First-principles data

| formula | symmetry | method | theoretical band gap [eV] |
|---|---|---|---|
| Al₃GaB₂As₆ | No. 156 | DFT (LDA) | 0.25 |